Crystal & Space group & Functional & Remark & VRu2Ni–TiRu2Ni mixing energy (P4/mmm endmembers as reference) [meV/atom] \\
\hline
TiVRu4Ni2 & Cmmm, no. 65 & WC & doubtful: it includes the strain energy of another functional's geometry & -2.662 \\